Simulation summary

HSE06 (relaxed in HSE06) run on interstitial O2 in amorphous In-Ga-O (In:Ga = 3:1), at the edge of a void, where it stays an S = 1 O2 molecule at net charge 0, one O with no metal neighbor and the other attached to In at 2.49 Å (remark: a learned potential made the glass; not checked against measurements, and a related check on crystals missed; one site in one model) finished: E_CBM - E(0/-2) = 0.13 eV, E_CBM - E(0/-1) = 0.30 eV, E_CBM - E(-1/-2) = -0.04 eV
r2SCAN meta-GGA run on rutile MgF2, substitutional In on the Mg site (In(Mg)) finished: unpaired-electron count n_unp at a net charge of +1 = 0.0, unpaired-electron count n_unp at a net charge of 0 = 1, unpaired-electron count n_unp at a net charge of -1 = 0.0, local magnetic moment on the In atom in charge state 0, within its PAW sphere = 0.47 Bohr magnetons
r2SCAN meta-GGA run on In2O3 in the amorphous phase, In atom (bonded to 5 O; to 6 O without the defect; 3.08 Å from the defect) at an O vacancy holding two H (charge 0; as two H on metals; the missing O was bonded to 4 In; nearest metals In at 2.0 Å, In at 2.1 Å, In at 2.9 Å, In at 3.2 Å and In at 3.6 Å) (remark: such values missed their lab check, which had only other elements; a learned potential made the glass; the structure isn't a minimum in HSE06) finished: ¹¹⁵In nuclear quadrupole coupling constant (C_Q) = -217 MHz, asymmetry parameter η of the electric field gradient tensor = 0.29
HSE06-D3//r2SCAN+rVV10 run on HCl adsorbed at aminated monoclinic HfO2(001) (bridging NH2: 3.8 nm⁻², bridging OH: 3.8 nm⁻²), 0.95 intact molecules per nm² (remark: not checked against measurements; the surface is metastable, as it has a lower form; at best metastable, as a reacted form is lower in r2SCAN+rVV10) finished: adsorbate binding energy E_b (more negative = stronger binding) = -0.37 eV
HSE06 on r2SCAN+rVV10 geometries run on P42/nmc-phase ZrO2 with 6.25% Y cation substitution, charge-compensated by vacancies on 1.56% of O sites, plus uncompensated vacancies on another 3.12% of O sites, fully relaxed, single Zr30Y2O61 SQS (remark: the same calculation in r2SCAN+rVV10 missed its lab check) finished: energy difference from the polar Pca2_1 phase, E − E(Pca2_1) = -8.5 meV per formula unit
r2SCAN-D4//ωB97X-D3(BJ) run on gas-phase ion-pair dissociation e⁻ + C2H3Cl → CHClCH⁺ (rearranged) + H⁻ + e⁻, parent molecule: chloroethylene (remark: not checked against measurements) finished: reaction threshold energy from thermochemistry at 0 K = 11.89 eV
HSE06 ΔSCF on r2SCAN+rVV10 geometries run on bare amorphous Al2O3, F atom (bonded to H, and to Al of the surface; donating an H bond to O) of intact adsorbed HF, coverage 0.90 per nm² (remark: its lab check passed, but had no case like this; one small patch, and a learned potential made the glass; at best metastable, as a reacted form is lower) finished: F 1s core-electron binding energy (CEBE) from the adsorbate-free substrate's vacuum level on a scale anchored to one measured line = 692.50 eV
r2SCAN meta-GGA run on ZrO2 in Pca21, H on O's site, on the 4a site with 3 Zr + 1 O neighbours at a mean 2.23 Å finished: unpaired-electron count n_unp at a net charge of +1 = 0.0, unpaired-electron count n_unp at a net charge of 0 = 1, unpaired-electron count n_unp at a net charge of -1 = 0.0
HSE06 hybrid DFT run on BN in F-43m, vacancy of B next to interstitial H, in its lowest form at each charge (remark: not checked against measurements) finished: formation energy change ΔE_form of the defect in charge state 0 for a -1.5% hydrostatic change in cell volume = 81 meV, formation energy change ΔE_form of the defect in charge state 0 for a +1.5% hydrostatic change in cell volume = -88 meV, formation energy shift for q = 0 under -2% in-plane biaxial strain on (001), energetically preferred orientation = 122 meV, formation energy shift for q = 0 under +2% in-plane biaxial strain on (001), energetically preferred orientation = -221 meV, E_form(ε = -1%) − E_form(ε = 0), uniaxial σ ∥ [110], q = 0, lowest-energy orientation = 19 meV, E_form(ε = +1%) − E_form(ε = 0), uniaxial σ ∥ [110], q = 0, lowest-energy orientation = -65 meV
HSE06 + Boltzmann transport with a constant relaxation time run on TaReSi in P-62m, cell and coordinates from the r²SCAN meta-GGA (remark: the same calculation in r2SCAN missed its lab check on Hall coefficients for a constant mean free path; the mean Hall coefficient's sign depends on the scattering that is assumed; may not be converged) finished: ordinary Hall coefficient for B ∥ a and ω_cτ ≪ 1 at 295 K (R_H < 0 for electrons) = -2.74 ×10⁻¹⁰ m³/C, ordinary Hall resistivity per unit field ρ_H/B at 295 K for weak B along c (negative for electron-like conduction) = -1.94 ×10⁻¹⁰ m³/C, ordinary Hall coefficient R_0 in the weak-field limit at 295 K, averaged over directions (negative for electron-like carriers) = -2.47 ×10⁻¹⁰ m³/C
G₀W₀@r2SCAN + r2SCAN+rVV10 relaxation energies run on gamma-InSe in R3m, Sn on Se's site, on the 3a site with 3 In neighbours at a mean 2.65 Å (remark: a charge may not be stable; not converged with the cell's size; not checked against measurements) finished: E(-1/-2) - E_VBM = 1.31 eV
LAK on r2SCAN geometries run on R3m InGaZnO4 with 2.78% of the O atoms replaced by Se (1.4×10²¹ cm⁻³), crystal with Ga and Zn in separate layers, periodic array of neutral dopants, site beside 1 Ga and 3 Zn, at the undoped r2SCAN lattice, site symmetry m, no spin-orbit coupling (remark: not checked against measurements; another form is close in energy, and other methods may prefer it) finished: rms electron–defect scattering matrix element of the dopant multiplied by supercell volume Ω, for q = 0.73 Å⁻¹ at 1.51 eV from the conduction band edge = 19 eV Å³
r2SCAN+rVV10//rev-vdW-DF2 run on loss of one O atom from adsorbed CH2CO to the Ir(111) surface, leaving CH2C* and O* (remark: not checked against measurements) finished: surface reaction energy ΔE, each adsorbate in its own cell = -0.27 eV
ωB97M-V//ωB97X-D3(BJ) run on gas-phase ion-pair formation e⁻ + Mo(NtBu)2H2 → Mo(NtBu)H2⁻ + NtBu⁺ (rearranged) + e⁻ (remark: not checked against measurements; the double hybrid and the other functionals disagree) finished: reaction threshold energy from thermochemistry at 0 K = 9.80 eV
r2SCAN+rVV10 run on P42/nmc tetragonal Hf0.5Zr0.5O2, Al on 6.25% of cation sites, compensating O vacancies on 1.56% of O sites, polar-phase (001) in-plane lattice, ε_∥ = -2%, this phase in its lowest-energy epitaxial orientation, single quasirandom Hf15Zr15Al2O63 supercell (remark: this method missed its lab check; functionals disagree widely) finished: direction-averaged clamped-strain static permittivity = 39.2, out-of-plane static permittivity at fixed strain, fourfold axis in plane = 54.3, lowest principal static dielectric constant at constant strain = 18.4, intermediate principal static dielectric constant (strain-clamped) = 43.7, highest principal static relative permittivity at constant strain = 55.5
ωB97X-D3(BJ) run on gaseous AlH3(AsH3)⁻, doublet, in loosely held pieces, anion of: (arsine)trihydridoaluminium finished: closest Al-H distance = 1.631 Å, distance between Al and As = 3.668 Å
transition-state theory on HSE06-D3(BJ)//r2SCAN+rVV10 run on amorphous WO3 surface bearing 4.1 OH groups per square nanometer, a model of the native oxide on W metal, bis(ethylcyclopentadienyl)ruthenium adsorbed on a full inhibitor layer of acetic acid (bound by AcOH + OH* → C2H3O2* + H2O; 3.4 per nm²), less one molecule per cell,, supercell area of 1.46 nm² (remark: not checked against measurements; its electronic state is in doubt; one patch of a glass that a learned potential made; with estimated vibrations) finished: E_a(molecular desorption, 250 °C) in the Arrhenius rate law = 0.98 eV, base-10 logarithm of the rate constant for desorption of the intact molecule in s⁻¹ at 150 °C = 6.6, base-10 logarithm of the rate constant for desorption of the intact molecule in s⁻¹ at 250 °C = 8.8, base-10 logarithm of the rate constant for desorption of the intact molecule in s⁻¹ at 350 °C = 10.3
r2SCAN meta-GGA run on amorphous In-Ga-Zn oxide (In:Ga:Zn = 1:1:4), O atom (bonded to 1 In and 3 Zn; 2.80 Å from the defect) at an O vacancy holding two H (charge 0; as two H on metals; the missing O was bonded to 4 Zn; nearest metals Zn at 1.9 Å, Zn at 2.0 Å, Zn at 2.1 Å, Zn at 2.1 Å and Zn at 3.7 Å) (remark: not checked against measurements; a learned potential made the glass; includes a lasting rearrangement of the glass; with the core hole its sign may differ) finished: initial-state O 1s core-level binding energy shift relative to the O average in the defect-free film = -0.26 eV, initial-state chemical shift of the O 1s XPS binding energy from the same atom's defect-free value = -0.10 eV
r2SCAN ΔSCF run on TiN(001)–amorphous HfO2–TiN(001) junction with O added at an areal density of 5.2 nm⁻², Hf atom (bonded to 7 O at 2.04 to 2.25 Å; 3.4 Å into the amorphous HfO2 from the electrode's outer plane) in a stack (remark: atoms' shifts narrowly missed their lab check; one small model of the interface; the stack has a lower, rebuilt form; the oxide's binding energies are probably too high) finished: E_B^F(Hf 4f, solid) − E_B^V(Hf 4f, HfF4 gas) = -8.87 eV
rev-vdW-DF2//r2SCAN+rVV10 run on InP(100)-(2×2), ending in P dimers with one H each, etch step *In + *PH2 + HF(g) → *In-F + PH3(g) (HF turning PH2 into PH3; once the site has reacted with 1 HF), cell area 1.39 nm² (remark: not checked against measurements; a better way to the gas may need less; a spin crossing wasn't calculated) finished: highest overall barrier between any state and a later state, with the desorption step counted = 2.25 eV
RPBE//rev-vdW-DF2 run on SiF3CH3(ads) → SiF2CH3(ads) + F(ads) on tetragonal MoSi2(112) (Si termination, F precoverage 14.5 nm⁻²), A = 1.24 nm² (remark: not checked against measurements; the surface itself rearranges; the layer rearranges into a lower form than its reference; an adsorbed state may be short-lived; the layer rearranges into a higher form than its reference, and a lower one may exist; the layer has a lower arrangement that the search missed; may include a further rebuilding of the surface) finished: surface reaction energy ΔE, each adsorbate in its own cell = 2.09 eV
PBEsol at r2SCAN's lattice run on quartz (SiO2) in P3_221, N–P defect pair (N(O)–P(Si)), charge 0, C1 symmetry, local vibrational mode: the highest of 3, shared by the defect's P and N (remark: its lab check passed, but had no case like this) finished: harmonic wavenumber ν̃ = 1368 cm⁻¹
rev-vdW-DF2 run on the reaction CH3C(CH2)C(CH2)(CH3)O* → CH3C(CH2)(O)C(CH2)CH2* + H* on Ru(10-11) finished: stretched C-H bond length in the TS geometry (bond breaking) = 1.45 Å, modulus of the imaginary harmonic frequency of the transition structure on a rigid slab = 713 cm⁻¹, net Bader charge on the adsorbate in the activated complex = -0.97 e, ZPE correction to the forward barrier = -0.14 eV
r2SCAN-D4//ωB97X-D3(BJ) run on the gas-phase dissociative electron attachment e⁻ + SnH2Me → SnHMe⁻ + H (remark: not checked against measurements) finished: reaction threshold energy from thermochemistry at 0 K = 1.02 eV